DFT results

At the r2SCANh level, Sr₅Sn₂As₆ (space group Pbam) shows a net moment of 0.0 μB per atom.

At the r2SCAN+rVV10 level, Ba4NI4F (space group I222) shows a net moment of 0.0 μB per atom.

According to r²SCAN, Nb₂Co₂GaSb (space group P4̄m2) has a net moment of 0.0 μB per atom.

According to r2SCAN+D4, (C₄H₆O₂)(Br₂) (space group P1̄) has a net moment of 0.0 μB per atom.

At the r²SCAN level, Lu₂NbO₅(OH) (space group P2₁/c) shows a net moment of 0.0 μB per atom.

At the r²SCAN level, GdRh₃PdPb (space group R3m) shows a net moment of 1.1 μB per atom.

At the GGA-PBE level, CaY₂As₂Br₂ (space group R3̄m) shows a net moment of 0.0 μB per atom.

According to r²SCAN, Ca6Bi2As (space group P-62m) has a net moment of 0.3 μB per atom.